[PBEsol] Au4AgSn(0 1 0) slab [C2/m], 13.2 Å thick layer: work function = 4.91 eV
[HSE06] SrIn2Bi, (100)-oriented film, around 10 Å in thickness, indices relative to the ordered structure's axes, outermost In exchanged for Ga: work function = 3.47 eV
[r2SCAN+D3(BJ)] Cu2ZrTe3(0 0 1) slab [C2/m], 21.4 Å thick layer: work function = 4.22 eV
[PBEsol] TaOI2, neutral Ta vacancy in a sheet, 32-atom cell (remark: doubtful: the cell isn't fully relaxed): work function = 5.16 eV
[HISS] RuRhCoAl [P3m1], (11-20) surface, 5.4 Å film (remark: doubtful): work function = 4.44 eV
[HSE06] Zn4Al, (10-11)-oriented film, roughly 10 Å in thickness, a {733} face of the cubic parent, outermost zinc substituted with silver: work function = 4.20 eV
[HSE06] La3Pt2NiIn3(10-10) slab [P-62m], 13.1 Å thick layer: work function = 2.75 eV
[SG4] GeC [P-6m2], (11-20) surface, 4.8 Å film: work function = 4.60 eV
[TASK] BaLa4(1 0 1) slab [I4/mmm], 7.3 Å thick layer: work function = 2.14 eV
[PBEsol] BaGaSnH(11-20) slab [P3m1], 6.8 Å thick layer (remark: doubtful: the cells may differ in a second way, such as a distortion that only some of them made, so their differences needn't come from the stated change): work function = 3.83 eV
[r2SCAN] BaPtZn3(0 1 0) slab [Cmc2_1], 6.0 Å thick layer: work function = 2.70 eV
[HSE06] Sc3Pd2(1 0 0) slab [P4/mbm], 10.9 Å thick layer: work function = 3.52 eV